We ran LDA (VWN) on orthorhombic HfNb2Mo3 (Cmmm) (at the lattice parameters of TaNb2Mo3) and found that its electronic DOS in a window of about ±0.2 eV centered on the Fermi energy is 0.891 states/eV per atom. We ran DFT (LDA) on tetragonal SrCuAsF (P4/nmm) (+1.12% [100]/[001] shear strain) and found that its electronic DOS in a window of about ±0.2 eV centered on the Fermi energy is 0.379 states/eV per atom. We ran hybrid DFT (HSE06) on CaNiPd (Imma) and found that its electronic DOS in a window of about ±0.2 eV centered on the Fermi energy is 0.336 states/eV per atom. When monoclinic Cu2Te2S (C2/m) (+3% (001) biaxial strain) is calculated with HSE03, the electronic DOS in a window of about ±0.2 eV centered on the Fermi energy is 0.337 states/eV per atom, the elastic strain energy is 6.114 meV/atom and the half-trace of the in-plane stress tensor (compression negative) is 1.271 GPa.